Computed values

compound	symmetry	system	theory	remark	result
Co4InS8	F-43m	-	PBEsol	-	electronic density of states near the Fermi level (within about 0.4 eV) 0.684 states/eV per atom
Ba4MgSn	P4/mmm	-	r²SCAN	-	electronic density of states near the Fermi level (within about 0.4 eV) 0.884 states/eV per atom
Na5HCl4	I4/mmm	(1 0 0) surface plane, d_slab = 5.9 Å	HSE06	-	electron affinity χ 1.6 eV
Sr2SnI6	R-3m	neutral Sn interstitial, 36-atom cell, from the pure elements	LDA	doubtful: it includes the strain energy of another functional's geometry	formation enthalpy 2.5 eV